compound & space group & functional & formation energy [eV/atom] \\
\hline
As$_{2}$P$_{12}$SnZn & Pnma & DFT-r2SCAN & -0.07 \\